Simulation summary

r2SCAN meta-GGA run on LaInGa2 in P4/mmm finished: absolute value of the nuclear quadrupole coupling constant of indium = 195 MHz, highest-frequency In NQR line = 32.5 MHz, principal EFG component Vzz at the Ga site = 7.25 ×10²¹ V/m², η of the EFG at Ga = 0.17, absolute value of the nuclear quadrupole coupling constant of gallium = 30.0 MHz, highest-frequency Ga NQR line = 15.1 MHz
r2SCAN meta-GGA run on KGa(CO3)2 in R-3 finished: absolute value of the nuclear quadrupole coupling constant of gallium = 3.98 MHz, highest-frequency Ga NQR line = 1.99 MHz, principal EFG component Vzz at the C site = 3.04 ×10²¹ V/m², η of the EFG at C = 0.00, principal EFG component Vzz at the O site = 13.1 ×10²¹ V/m², η of the EFG at O = 0.97